Simulation summary

monoclinic hafnium oxide [P2_1/c], B substituting for Hf, charge +3, B relaxed off the site, like an interstitial beside a vacancy, no free-carrier scattering, 1e20 defects/cm³, averaged over directions
functional: HSE06 (partly with r²SCAN force constants) + T-matrix and Boltzmann transport
remark: the same calculation in r2SCAN missed its lab check on dopants that give free carriers; the defect's scattering is probably a little low; the host's anharmonic force constants fit less well than usual
κ_lat(200 K): 12.3 W/m-K
κ_lat(400 K): 7.24 W/m-K
κ_lat(600 K): 5.31 W/m-K

aluminum antimonide [F-43m], La substituting for Al, neutral, La relaxed off the site, like an interstitial beside a vacancy, 1e20 defects/cm³
functional: PBEsol (partly with r²SCAN force constants) + T-matrix and Boltzmann transport
remark: the same calculation in r2SCAN missed its lab check
κ_lat(200 K): 16.1 W/m-K
κ_lat(400 K): 9.92 W/m-K
κ_lat(600 K): 7.40 W/m-K

argutite (germanium dioxide), O vacancy, neutral, 1e20 defects/cm³, averaged over directions
functional: HSE06 (partly with r²SCAN force constants) + T-matrix and Boltzmann transport
remark: the same calculation in r2SCAN missed its lab check; a lower structure may have been missed; this charge state may not be the stable one
κ_lat(200 K): 55.3 W/m-K
κ_lat(400 K): 28.0 W/m-K
κ_lat(600 K): 19.1 W/m-K

4H-silicon carbide, Nb substituting for Si, 4H polytype, quasi-cubic (k) Si site, charge -1, 2 unpaired electrons, no free-carrier scattering, 1e20 defects/cm³, averaged over directions
functional: PBEsol (partly with r²SCAN force constants) + T-matrix and Boltzmann transport
remark: the same calculation in r2SCAN missed its lab check on dopants that give free carriers; the defect's scattering is probably a little low; leaves out scattering by the defect's spin or reorientation; rough, as its electronic state depends on the k-points; sensitive to a small gap between the defect's levels
κ_lat(200 K): 235 W/m-K
κ_lat(400 K): 114 W/m-K
κ_lat(600 K): 79.8 W/m-K

zinc-blende boron phosphide, La substituting for B, charge +1, 1 unpaired electron, La relaxed off the site, no free-carrier scattering, 1e20 defects/cm³
functional: HSE06 (partly with r²SCAN force constants) + T-matrix and Boltzmann transport
remark: the same calculation in r2SCAN missed its lab check on dopants that give free carriers; leaves out scattering by the defect's spin or reorientation; rough, as its electronic state depends on the k-points
κ_lat(200 K): 117 W/m-K
κ_lat(400 K): 80.2 W/m-K
κ_lat(600 K): 65.7 W/m-K

indium gallium zinc oxide [R3m], Si substituting for O, ordered model, (1 Zn + 3 In)-coordinated O site, charge +4, Si relaxed off the site, like an interstitial beside a vacancy, no free-carrier scattering, 1e20 defects/cm³, averaged over directions
functional: r²SCAN + T-matrix and Boltzmann transport
remark: this method missed its lab check on dopants that give free carriers; the defect's scattering is probably a little low; the real, disordered material conducts heat much less well; rough, as an atom is too loosely held to be harmonic
κ_lat(200 K): 15.8 W/m-K
κ_lat(400 K): 9.10 W/m-K
κ_lat(600 K): 6.59 W/m-K

bixbyite indium oxide [Ia-3], Ni substituting for In, S6-symmetric In site, charge -1, 2 unpaired electrons, no free-carrier scattering, 1e20 defects/cm³
functional: r²SCAN + T-matrix and Boltzmann transport
remark: this method missed its lab check on dopants that give free carriers; the defect's scattering is probably a little low; leaves out scattering by the defect's spin or reorientation
κ_lat(200 K): 21.9 W/m-K
κ_lat(400 K): 9.39 W/m-K
κ_lat(600 K): 6.23 W/m-K

β-Si3N4 [P63/m], Bi on Si's site, charge -1, Bi relaxed off the site, like an interstitial beside a vacancy, no free-carrier scattering, 1e20 defects/cm³, averaged over directions
functional: HSE06 (partly with r²SCAN force constants) + T-matrix and Boltzmann transport
remark: the same calculation in r2SCAN missed its lab check on dopants that give free carriers; the defect's scattering is probably a little low; this method makes the pure crystal's conductivity far too high
κ_lat(200 K): 60.3 W/m-K
κ_lat(400 K): 44.1 W/m-K
κ_lat(600 K): 35.2 W/m-K

diamond-cubic Ge [Fd-3m], Ta on Ge's site, charge +1, Ta relaxed off the site, like an interstitial beside a vacancy, no free-carrier scattering, 1e20 defects/cm³
functional: r²SCAN + T-matrix and Boltzmann transport
remark: this method missed its lab check on dopants that give free carriers
κ_lat(200 K): 37.3 W/m-K
κ_lat(400 K): 22.1 W/m-K
κ_lat(600 K): 16.3 W/m-K

wurtzite indium nitride [P6_3mc], W substituting for In, charge +3, no free-carrier scattering, 1e20 defects/cm³, averaged over directions
functional: PBEsol (partly with r²SCAN force constants) + T-matrix and Boltzmann transport
remark: the same calculation in r2SCAN missed its lab check on dopants that give free carriers; the defect's scattering is probably a little low; from a small supercell, whose images affect the defect strongly; the host's gap nearly or wholly closes in this functional
κ_lat(200 K): 69.4 W/m-K
κ_lat(400 K): 38.3 W/m-K
κ_lat(600 K): 27.1 W/m-K

cubic diamond (carbon), Ar interstitial, neutral, 1e20 defects/cm³
functional: PBEsol (partly with r²SCAN force constants) + T-matrix and Boltzmann transport
remark: the same calculation in r2SCAN missed its lab check; from a small supercell, whose images affect the defect strongly
κ_lat(200 K): 1150 W/m-K
κ_lat(400 K): 474 W/m-K
κ_lat(600 K): 388 W/m-K

wurtzite aluminum nitride, Ta substituting for Al, charge +1, 1 unpaired electron, no free-carrier scattering, 1e20 defects/cm³, averaged over directions
functional: PBEsol (partly with r²SCAN force constants) + T-matrix and Boltzmann transport
remark: the same calculation in r2SCAN missed its lab check on dopants that give free carriers; the defect's scattering is probably a little low; leaves out scattering by the defect's spin or reorientation; from a small supercell, whose images affect the defect strongly; the force constants are rough; sensitive to a small gap between the defect's levels
κ_lat(200 K): 115 W/m-K
κ_lat(400 K): 79.8 W/m-K
κ_lat(600 K): 60.4 W/m-K